Simulation summary

crystal & symmetry & system & theory & result \\
\hline
CoSn3F3 & R3m & - & r²SCAN+rVV10 & total magnetic moment per atom 0.00 Bohr magnetons per atom \\
CaDyLuTa$_{2}$WN$_{6}$ & C222$_{1}$, orthorhombic & (101)-oriented surface & r2SCAN & specific surface energy 2.12 J m⁻² \\
Fe3Rh & Fm-3m & - & r2SCAN & density 8.93 g cm⁻³; cohesive energy 4.99 eV/atom; D(E$_{F}$) 0.284 per eV per atom \\
Mg13GeO12 & P4/nmm & - & r²SCAN, from the optical spectrum & intraband plasma frequency 2.74 eV \\
Ge3N4 & R-3m & - & HSE06+D3 & volume per atom 10.7 Å³/atom \\
GeSi & P-3m1, trigonal & - & HSE06 & total magnetic moment per atom 0.00 Bohr magnetons per atom \\
MgGa2SiAs4 & I-42m & - & r²SCANh & total magnetic moment per atom 0.00 Bohr magnetons per atom \\
HfZr$_{2}$Pd & P4mm, tetragonal & - & r2SCAN & spin polarization P of the electric current (P < 0 for minority spin) 0.00 %; min. plasma freq. over all directions 3.68 eV; maximum plasma frequency over all directions 3.95 eV; resistivity scaling figure of merit ρ$_{0}$ × λ 13.5 10⁻¹⁶ Ω m²; resistivity × electron MFP, best axis 13.3 10⁻¹⁶ Ω m²; resistivity times electron mean free path along the axis where the product is largest 14.1 10⁻¹⁶ Ω m² \\